Calculated properties

| compound | space group | case | lab value | theory | result |
|---|---|---|---|---|---|
| CaHfO2S | P4/mmm | at 3 GPa | - | PBE | volume per atom 16.7 Å³ per atom |
| HfO₆Sr₂Ti | I4/m | - | SrHf0.5Ti0.5O3 (alloy): static permittivity = 62.8 (epitaxial film, grown at 750 °C) | PBE | static dielectric constant κ 75.4 |